DFT results

With HSE06+D3, we obtain for monoclinic C2H6Cl2STe (P21) a computed smallest direct gap of 3.419 eV.
Calculations on monoclinic thallium titanium oxide Tl2Ti2O7 (C2/m) (at the lattice parameters of In2Ti2O7) with HSE yield a computed smallest direct gap of 3.733 eV.